Calculated properties

Formula  System  Method  Remark  Result
the reaction OSiO* → SiO* + O* on Si-terminated Mo3Si(110)  -  harmonic transition-state theory on rev-vdW-DF2  this method missed its lab check on barriers  log10 of the rate constant of the forward reaction in s⁻¹ at 200 °C 3.0; log10 of the rate constant of the forward reaction in s⁻¹ at 300 °C 4.7; log10 of the rate constant of the forward reaction in s⁻¹ at 400 °C 5.9; common logarithm of the rate constant of the back reaction in s⁻¹ per site, at 300 °C and unit coverages 8.5
the reaction Ta(NH2)I3* → Ta(NH2)I2* + I* on N-terminated ε-TaN(10-11)  -  harmonic transition-state theory on optB88-vdW//rev-vdW-DF2  the same calculation in rev-vdW-DF2 missed its lab check on barriers; further bonds break past the saddle  log10 of the rate constant of the forward reaction in s⁻¹ at 200 °C 11.9; log10 of the rate constant of the forward reaction in s⁻¹ at 300 °C 12.0; log10 of the rate constant of the forward reaction in s⁻¹ at 400 °C 12.0; common logarithm of the rate constant of the back reaction in s⁻¹ per site, at 300 °C and unit coverages 7.0
breakdown of CH₃N(CH)CH already adsorbed on Al/Rh-terminated RhAl(110) into CH₃NCH* and CH*  -  harmonic transition-state theory on r2SCAN+rVV10//rev-vdW-DF2  the same calculation in rev-vdW-DF2 missed its lab check on barriers  log10 of the rate constant of the forward reaction in s⁻¹ at 200 °C 3.8; log10 of the rate constant of the forward reaction in s⁻¹ at 300 °C 5.6; log10 of the rate constant of the forward reaction in s⁻¹ at 400 °C 6.8; common logarithm of the rate constant of the back reaction in s⁻¹ per site, at 300 °C and unit coverages 1.7
reaction Al(iPr-amd)I* → AlI* + iPr-amd* on Al-terminated θ-CuAl2(001)  iPr-amd: N,N'-diisopropylacetamidinate  harmonic transition-state theory on optB88-vdW//rev-vdW-DF2  the same calculation in rev-vdW-DF2 missed its lab check on barriers  log10 of the rate constant of the forward reaction in s⁻¹ at 200 °C 7.1; log10 of the rate constant of the forward reaction in s⁻¹ at 300 °C 8.3; log10 of the rate constant of the forward reaction in s⁻¹ at 400 °C 9.1; common logarithm of the rate constant of the back reaction in s⁻¹ per site, at 300 °C and unit coverages 8.6
the reaction SiO* → O* + Si* on Mo(110)  -  harmonic transition-state theory on optB88-vdW//rev-vdW-DF2  the same calculation in rev-vdW-DF2 missed its lab check on barriers  log10 of the rate constant of the forward reaction in s⁻¹ at 200 °C 11.9; log10 of the rate constant of the forward reaction in s⁻¹ at 300 °C 12.1; log10 of the rate constant of the forward reaction in s⁻¹ at 400 °C 12.2; common logarithm of the rate constant of the back reaction in s⁻¹ per site, at 300 °C and unit coverages 4.1; log10 of the reaction probability per gas-surface collision at 300 °C 0.0
reaction TiCp(NH)* + H* → Ti(NH)* + CpH* on N/Ti-terminated TiN(100)  -  harmonic transition-state theory on RPBE//rev-vdW-DF2  only an estimate, as no saddle converged  log₁₀(k_1/s⁻¹), forward step, per site with θ = 1 for each adsorbed reactant, T = 200 °C -12.9; log₁₀(k_1/s⁻¹), forward step, per site with θ = 1 for each adsorbed reactant, T = 300 °C -8.1; log₁₀(k_1/s⁻¹), forward step, per site with θ = 1 for each adsorbed reactant, T = 400 °C -4.8; common logarithm of the rate constant of the back reaction in s⁻¹ per site, at 300 °C and unit coverages 12.5
SiH₃Br(a) → SiH₃(a) + Br(a) on the Si-terminated (112) face of the tetragonal polymorph of WSi₂  -  harmonic transition-state theory on rev-vdW-DF2  this method missed its lab check on barriers  log10 of the rate constant of the forward reaction in s⁻¹ at 200 °C 9.9; log10 of the rate constant of the forward reaction in s⁻¹ at 300 °C 10.2; log10 of the rate constant of the forward reaction in s⁻¹ at 400 °C 10.5; common logarithm of the rate constant of the back reaction in s⁻¹ per site, at 300 °C and unit coverages -1.3; log10 of the reaction probability per gas-surface collision at 300 °C -1.9
CH₃CHOH* → CH₂CHOH* + H* on W(110)  -  harmonic transition-state theory on optB88-vdW//rev-vdW-DF2  the same calculation in rev-vdW-DF2 missed its lab check on barriers  log10 of the rate constant of the forward reaction in s⁻¹ at 200 °C 9.0; log10 of the rate constant of the forward reaction in s⁻¹ at 300 °C 9.7; log10 of the rate constant of the forward reaction in s⁻¹ at 400 °C 10.1; common logarithm of the rate constant of the back reaction in s⁻¹ per site, at 300 °C and unit coverages 4.3
decomposition of an adsorbed C6 chain to adsorbed CCCC and adsorbed C2 on CoAl(110) with mixed Al/Co termination  chain-C6: a chain of bare carbon atoms  harmonic transition-state theory on optB88-vdW//rev-vdW-DF2  the same calculation in rev-vdW-DF2 missed its lab check on barriers; the barrier may be too low, as DFT didn't follow the whole path  log10 of the rate constant of the forward reaction in s⁻¹ at 200 °C -4.1; log10 of the rate constant of the forward reaction in s⁻¹ at 300 °C -1.4; log10 of the rate constant of the forward reaction in s⁻¹ at 400 °C 0.5
the reaction Rh(cod)(Cp)* → Rh(Cp)* + cod* on Rh(111)  cod: 1,5-cyclooctadiene  harmonic transition-state theory on r2SCAN+rVV10//rev-vdW-DF2  the same calculation in rev-vdW-DF2 missed its lab check on barriers; DFT didn't follow the whole path; the slab's lower magnetic state isn't used  log10 of the rate constant of the forward reaction in s⁻¹ at 200 °C -4.1; log10 of the rate constant of the forward reaction in s⁻¹ at 300 °C -1.0; log10 of the rate constant of the forward reaction in s⁻¹ at 400 °C 1.2; common logarithm of the rate constant of the back reaction in s⁻¹ per site, at 300 °C and unit coverages -14.3; log10 of the reaction probability per gas-surface collision at 300 °C -2.0
Ti–ring bond cleavage on Al-terminated Al₃Ti(110) (Ti(cyclo[CCHCHCHCH])* → Ti* + cyclo[CCHCHCHCH]*)  -  harmonic transition-state theory on RPBE//rev-vdW-DF2  -  log10 of the rate constant of the forward reaction in s⁻¹ at 200 °C -7.1; log10 of the rate constant of the forward reaction in s⁻¹ at 300 °C -3.5; log10 of the rate constant of the forward reaction in s⁻¹ at 400 °C -1.0; common logarithm of the rate constant of the back reaction in s⁻¹ per site, at 300 °C and unit coverages 12.0
the reaction Ni(C2H4)Cl* → NiCl* + C2H4* on Al/Ni-terminated NiAl(110)  -  harmonic transition-state theory on rev-vdW-DF2  this method missed its lab check on barriers; only an estimate, as no saddle converged  log10 of the rate constant of the forward reaction in s⁻¹ at 200 °C 4.2; log10 of the rate constant of the forward reaction in s⁻¹ at 300 °C 6.0; log10 of the rate constant of the forward reaction in s⁻¹ at 400 °C 7.2; common logarithm of the rate constant of the back reaction in s⁻¹ per site, at 300 °C and unit coverages 12.0
dissociation of adsorbed SiClF₂ into adsorbed SiF₂ and Cl on the Co/Si-terminated CoSi₂(110) surface  -  harmonic transition-state theory on RPBE//rev-vdW-DF2  the saddle has no imaginary mode on a rigid slab  log10 of the rate constant of the forward reaction in s⁻¹ at 200 °C 10.3; log10 of the rate constant of the forward reaction in s⁻¹ at 300 °C 10.7; log10 of the rate constant of the forward reaction in s⁻¹ at 400 °C 11.0; common logarithm of the rate constant of the back reaction in s⁻¹ per site, at 300 °C and unit coverages 11.9
reaction MoH2Cp2* + H* → MoH2(Cp)* + CpH* on Mo/N-terminated β-Mo2N(001)  -  harmonic transition-state theory on optB88-vdW//rev-vdW-DF2  the same calculation in rev-vdW-DF2 missed its lab check on barriers; the saddle is only one stage's, and another may be higher; DFT didn't follow the whole path  log₁₀(k_1/s⁻¹), forward step, per site with θ = 1 for each adsorbed reactant, T = 200 °C -2.8; log₁₀(k_1/s⁻¹), forward step, per site with θ = 1 for each adsorbed reactant, T = 300 °C 0.0; log₁₀(k_1/s⁻¹), forward step, per site with θ = 1 for each adsorbed reactant, T = 400 °C 2.0; common logarithm of the rate constant of the back reaction in s⁻¹ per site, at 300 °C and unit coverages -3.1
the reaction cyclo[C(O)CH2CHCHCHCHCHCH]* → cyclo[C(O)CHCHCHCHCHCHCH]* + H* on Cu(111)  -  harmonic transition-state theory on r2SCAN+rVV10//rev-vdW-DF2  the same calculation in rev-vdW-DF2 missed its lab check on barriers  log10 of the rate constant of the forward reaction in s⁻¹ at 200 °C 2.7; log10 of the rate constant of the forward reaction in s⁻¹ at 300 °C 4.6; log10 of the rate constant of the forward reaction in s⁻¹ at 400 °C 6.0; common logarithm of the rate constant of the back reaction in s⁻¹ per site, at 300 °C and unit coverages 3.7; log10 of the reaction probability per gas-surface collision at 300 °C 0.0
CCHCH₂CHCCH₂CH₂CHO + O → CCHCH₂CHCCH₂CH₂CO + OH reaction with all species adsorbed on Ir(111)  -  harmonic transition-state theory on rev-vdW-DF2  this method missed its lab check on barriers  log₁₀(k_1/s⁻¹), forward step, per site with θ = 1 for each adsorbed reactant, T = 200 °C 7.4; log₁₀(k_1/s⁻¹), forward step, per site with θ = 1 for each adsorbed reactant, T = 300 °C 8.4; log₁₀(k_1/s⁻¹), forward step, per site with θ = 1 for each adsorbed reactant, T = 400 °C 9.2; common logarithm of the rate constant of the back reaction in s⁻¹ per site, at 300 °C and unit coverages 3.0